Calculated properties

optB88-vdW run on Nb2ScB4 (Immm) finished: DOS within ~0.2 eV of E_F = 0.236 states/eV per atom
LDA run on V2CIn (P63/mmc) finished: DOS within ~0.2 eV of E_F = 0.650 states/eV per atom
mBEEF run on ruthenium(IV) oxide (RuO2) (P42/mnm) finished: DOS within ~0.2 eV of E_F = 0.488 states/eV per atom
LDA run on GaZnMg4 (P4/mmm) (remark: doubtful) finished: DOS within ~0.2 eV of E_F = 0.342 states/eV per atom
MS-PBEl run on Ta5Mo (P4/mmm) finished: DOS within ~0.2 eV of E_F = 1.090 states/eV per atom
r²SCAN run on GaZnAg2 (I-4m2) finished: DOS within ~0.2 eV of E_F = 0.293 states/eV per atom, average v_F = 9.456 10⁵ m/s, intraband plasma frequency ω_p (isotropic average) = 7.181 eV, free-carrier plasma energy in the ab plane = 7.859 eV, Drude plasma energy ħω_p along the c axis = 5.584 eV, mean ρ_0 × λ over crystal directions = 10.92 10⁻¹⁶ Ω m²
GGA-PBEsol run on VW2NbSi4 (Pmm2) (remark: doubtful: it relaxed to a cell whose proportions differ from the given one's by over 8%) finished: DOS within ~0.2 eV of E_F = 0.570 states/eV per atom
LDA run on ZnIr2Y3 (P4/mmm) (remark: doubtful) finished: DOS within ~0.2 eV of E_F = 0.553 states/eV per atom
r²SCAN run on Cu2Sc (P6/mmm), fixed ScZn2 cell finished: DOS within ~0.2 eV of E_F = 0.699 states/eV per atom, average v_F = 4.540 10⁵ m/s, intraband plasma frequency ω_p (isotropic average) = 5.438 eV, free-carrier plasma energy in the ab plane = 5.976 eV, Drude plasma energy ħω_p along the c axis = 4.157 eV, mean ρ_0 × λ over crystal directions = 9.648 10⁻¹⁶ Ω m²
SCAN run on Sc2AsSe (P63/mmc), fixed Sc2AsTe cell finished: DOS within ~0.2 eV of E_F = 0.556 states/eV per atom
r2SCAN+rVV10 run on HfNi2P2 (P-3m1) (remark: doubtful: the average over energy may be far from the value at the Fermi level itself, and can even change the other way) finished: DOS within ~0.2 eV of E_F = 0.719 states/eV per atom
TM run on Ga2InSi (Pmmm), fixed InGa2Al cell (remark: doubtful: the k-mesh, or the interpolation on it, may be too coarse) finished: DOS within ~0.2 eV of E_F = 0.444 states/eV per atom, average v_F = 9.770 10⁵ m/s
optB88-vdW run on Ni2Co (I4/mmm), (001)-plane biaxial strain: -1% finished: DOS within ~0.2 eV of E_F = 1.014 states/eV per atom, average v_F = 3.335 10⁵ m/s, spin polarisation near the Fermi level = -70.18 %, largest local magnetic moment (spin contribution) = 1.688 μ_B, E(ε) − E(0) = 2.007 meV atom⁻¹, mean biaxial stress (tension positive) = -3.048 GPa
LAK run on TiZrC (P-62m) finished: DOS within ~0.2 eV of E_F = 0.490 states/eV per atom
OFR2 run on Ga2CoNb (P4/mmm) finished: DOS within ~0.2 eV of E_F = 0.422 states/eV per atom, average v_F = 4.985 10⁵ m/s, spin polarisation near the Fermi level = 8.14 %, largest local magnetic moment (spin contribution) = 0.589 μ_B
GGA-PBEsol run on Ga2CuPd3 (P4/mmm) finished: DOS within ~0.2 eV of E_F = 0.348 states/eV per atom, intraband plasma frequency ω_p (isotropic average) = 6.591 eV, free-carrier plasma energy in the ab plane = 7.324 eV, Drude plasma energy ħω_p along the c axis = 4.798 eV, mean ρ_0 × λ over crystal directions = 9.738 10⁻¹⁶ Ω m², basal-plane ρλ = 7.855 10⁻¹⁶ Ω m²
GGA-PBEsol run on Ge2Sn4SiC (Amm2) finished: DOS within ~0.2 eV of E_F = 0.212 states/eV per atom
GGA-PBEsol run on Sc2IrZn (Fm-3m) finished: DOS within ~0.2 eV of E_F = 0.553 states/eV per atom, average v_F = 5.117 10⁵ m/s, intraband plasma frequency ω_p (isotropic average) = 4.859 eV, mean ρ_0 × λ over crystal directions = 11.17 10⁻¹⁶ Ω m²
LDA run on HfTe2 (R-3m) finished: DOS within ~0.2 eV of E_F = 0.276 states/eV per atom
HLE17 run on Y3Co2Ga (P4/mmm), -1.5% biaxial strain in the (001) plane finished: DOS within ~0.2 eV of E_F = 0.514 states/eV per atom, spin polarisation near the Fermi level = -6.86 %, largest local magnetic moment (spin contribution) = 1.488 μ_B
revTPSS run on Al5Rh3 (Cmm2) finished: DOS within ~0.2 eV of E_F = 0.411 states/eV per atom
r²SCAN run on Hf4N (Pm-3m), [001] axis strained by -2.25%, remaining dimensions unchanged finished: DOS within ~0.2 eV of E_F = 0.830 states/eV per atom, E(ε) − E(0) = 7.368 meV atom⁻¹, axial stress under uniaxial loading (tensile positive) = -5.810 GPa
r2SCAN+SOC run on In2WTi3 (P4/mmm) finished: DOS within ~0.2 eV of E_F = 0.584 states/eV per atom
r²SCAN run on Ir2RhAl3 (Cmmm), -2% biaxial strain in the (001) plane (remark: doubtful: the average over energy may be far from the value at the Fermi level itself, and can even change the other way) finished: DOS within ~0.2 eV of E_F = 0.274 states/eV per atom